When the reaction Ga-O + H2 → Ga-H + H-O of one molecule with one Ga-O bond in a-InGaZnO<sub>4</sub> (at one 1.89 Å bond picked for a low transition state, with the attacked Ga bonded to 5 O, and the leaving O to 2 Ga and 1 Zn at angles of 96° and 149° to the bond, before the molecule comes) is calculated with r²SCAN+rVV10 (remark: a learned potential made the glass), the Bader charge on the attacked Ga atom is 1.93 e and the leaving O Bader charge is -1.28 e.

When the reaction Ga-O + H2O → Ga-OH + H-O of one molecule with one Ga-O bond in a-Ga<sub>2</sub>O<sub>3</sub> (at one 1.84 Å bond picked as typical, with the attacked Ga bonded to 4 O, and the leaving O to 3 Ga at angles of 114° and 114° to the bond, at the transition state) is calculated with r²SCAN+rVV10 (remark: a learned potential made the glass; other bonds change too; the attacked bond doesn't fully break), the Bader charge on the attacked Ga atom is 1.96 e, the leaving O Bader charge is -1.29 e, the Bader charge of the oxygen from the molecule is -1.33 e and the QTAIM charge of the transferred H atom is 0.61 e.